Calculated properties

| Crystal | Symmetry | Case | Functional | Remark | Result |
|---|---|---|---|---|---|
| orthorhombic HfZrTi<sub>2</sub>Ge<sub>8</sub> | Pmm2 | 1 + 1 superlattice | PET-MAD-S 1.6 (machine-learned potential) | - | shear modulus (VRH average) 68.43 GPa; VRH Young's modulus 168.7 GPa; Poisson's ratio (Hill) 0.233; v<sub>L</sub> (polycrystal) 5.048 km s⁻¹; polycrystalline shear wave velocity 2.979 km s⁻¹; elastic-constant Debye temperature T<sub>D</sub> 382.3 K |
| orthorhombic ZnHg<sub>2</sub>TeSe<sub>2</sub> | Cmc2<sub>1</sub> | - | Stillinger-Weber (force field) | - | shear modulus (VRH average) 21.02 GPa; VRH Young's modulus 55.91 GPa; maximum phonon frequency at Γ (simulation cell) 295.7 cm-1; Poisson's ratio (Hill) 0.330; v<sub>L</sub> (polycrystal) 3.345 km s⁻¹; polycrystalline shear wave velocity 1.684 km s⁻¹ |
| orthorhombic Ta<sub>2</sub>CoAgCu<sub>4</sub> | Pmm2 | 1 + 1 superlattice | EAM (force field) | doubtful: it relaxed to a cell whose proportions differ from the given one's by over 8% | shear modulus (VRH average) 48.08 GPa; VRH Young's modulus 129.7 GPa; maximum phonon frequency at Γ (simulation cell) 259.8 cm-1; Poisson's ratio (Hill) 0.348; v<sub>L</sub> (polycrystal) 4.139 km s⁻¹; polycrystalline shear wave velocity 1.997 km s⁻¹ |
| cubic perovskite CaNbO<sub>3</sub> | Pm-3m | - | MACE-MPA-0 (machine-learned potential) | - | shear modulus (VRH average) 65.92 GPa; VRH Young's modulus 177.4 GPa; c<sub>11</sub> 376.2 GPa; c<sub>12</sub> 99.12 GPa; c<sub>44</sub> 38.05 GPa; maximum phonon frequency at Γ (simulation cell) 586.5 cm-1 |
| tetragonal ordered Cd<sub>0.5</sub>Hg<sub>0.5</sub>Se | P-4m2 | 2 + 2 superlattice | Stillinger-Weber (force field) | - | shear modulus (VRH average) 24.48 GPa; VRH Young's modulus 63.56 GPa; Poisson's ratio (Hill) 0.298; v<sub>L</sub> (polycrystal) 3.488 km s⁻¹; polycrystalline shear wave velocity 1.869 km s⁻¹; elastic-constant Debye temperature T<sub>D</sub> 204.9 K |
| rhombohedral Sc<sub>4</sub>Ir<sub>2</sub>CoNi | R-3m | 1 + 1 superlattice | MACE-MPA-0 (machine-learned potential) | - | shear modulus (VRH average) 56.89 GPa; VRH Young's modulus 150.4 GPa; Poisson's ratio (Hill) 0.322; v<sub>L</sub> (polycrystal) 5.000 km s⁻¹; polycrystalline shear wave velocity 2.564 km s⁻¹; elastic-constant Debye temperature T<sub>D</sub> 336.8 K |
| orthorhombic BeMgCdSSe<sub>2</sub> | Pmn2<sub>1</sub> | 2 + 2 superlattice | PET-OMat-S (machine-learned potential) | - | shear modulus (VRH average) 21.66 GPa; VRH Young's modulus 57.51 GPa; Poisson's ratio (Hill) 0.327; v<sub>L</sub> (polycrystal) 4.577 km s⁻¹; polycrystalline shear wave velocity 2.319 km s⁻¹; elastic-constant Debye temperature T<sub>D</sub> 271.9 K |
| tetragonal Sc<sub>2</sub>Ni<sub>8</sub>ZnAu | P-4m2 | 1 + 1 superlattice | SevenNet-0 (machine-learned potential) | - | shear modulus (VRH average) 47.93 GPa; VRH Young's modulus 131.1 GPa; Poisson's ratio (Hill) 0.367; v<sub>L</sub> (polycrystal) 5.122 km s⁻¹; polycrystalline shear wave velocity 2.346 km s⁻¹; elastic-constant Debye temperature T<sub>D</sub> 334.3 K |
| orthorhombic Co<sub>3</sub>Ru<sub>3</sub>Al<sub>5</sub>Ge | Cmm2 | 1 + 1 superlattice | MACE-MPA-0 (machine-learned potential) | - | shear modulus (VRH average) 111.9 GPa; VRH Young's modulus 281.9 GPa; maximum phonon frequency at Γ (simulation cell) 353.6 cm-1; Poisson's ratio (Hill) 0.260; v<sub>L</sub> (polycrystal) 6.778 km s⁻¹; polycrystalline shear wave velocity 3.861 km s⁻¹ |
| tetragonal CrCoCuIn | P4/mmm | 2 + 2 superlattice | PET-OMat-S (machine-learned potential) | - | shear modulus (VRH average) 45.51 GPa; VRH Young's modulus 120.1 GPa; Poisson's ratio (Hill) 0.319; v<sub>L</sub> (polycrystal) 4.479 km s⁻¹; polycrystalline shear wave velocity 2.309 km s⁻¹; elastic-constant Debye temperature T<sub>D</sub> 318.8 K |
| cubic Ni<sub>6</sub>MnBi | Fm-3m | 1 + 1 superlattice | PET-OMat-S (machine-learned potential) | - | shear modulus (VRH average) 65.11 GPa; VRH Young's modulus 171.1 GPa; Poisson's ratio (Hill) 0.314; v<sub>L</sub> (polycrystal) 4.879 km s⁻¹; polycrystalline shear wave velocity 2.539 km s⁻¹; elastic-constant Debye temperature T<sub>D</sub> 362.9 K |
| trigonal AgAuIn<sub>4</sub> | P-3m1 | 2 + 2 superlattice | hybrid DFT (HSE06) | - | shear modulus (VRH average) 16.52 GPa; VRH Young's modulus 44.85 GPa; Poisson's ratio (Hill) 0.357; v<sub>L</sub> (polycrystal) 2.839 km s⁻¹; polycrystalline shear wave velocity 1.338 km s⁻¹; elastic-constant Debye temperature T<sub>D</sub> 157.8 K |
| tetragonal Y<sub>3</sub>PtZn<sub>2</sub> | P4/mmm | - | PET-OMat-S (machine-learned potential) | - | shear modulus (VRH average) 34.71 GPa; VRH Young's modulus 89.51 GPa; c<sub>11</sub> 114.3 GPa; c<sub>12</sub> 53.83 GPa; c<sub>13</sub> 50.24 GPa; c<sub>33</sub> 102.3 GPa |
| orthorhombic BaCuGe<sub>2</sub> | Cmcm | - | PET-MAD-S 1.6 (machine-learned potential) | - | shear modulus (VRH average) 38.99 GPa; VRH Young's modulus 96.09 GPa; Poisson's ratio (Hill) 0.232; v<sub>L</sub> (polycrystal) 4.183 km s⁻¹; polycrystalline shear wave velocity 2.470 km s⁻¹; elastic-constant Debye temperature T<sub>D</sub> 288.7 K |
| tetragonal SrPt<sub>2</sub>GeSi | P4/nmm | - | PET-MAD-S 1.6 (machine-learned potential) | - | shear modulus (VRH average) 34.50 GPa; VRH Young's modulus 93.36 GPa; c<sub>11</sub> 166.9 GPa; c<sub>12</sub> 53.57 GPa; c<sub>13</sub> 90.36 GPa; c<sub>33</sub> 153.8 GPa |
| cubic HfFe<sub>4</sub>Zn | F-43m | - | SevenNet-l3i5 (machine-learned potential) | - | shear modulus (VRH average) 51.63 GPa; VRH Young's modulus 140.5 GPa; c<sub>11</sub> 218.0 GPa; c<sub>12</sub> 142.3 GPa; c<sub>44</sub> 63.59 GPa; maximum phonon frequency at Γ (simulation cell) 419.8 cm-1 |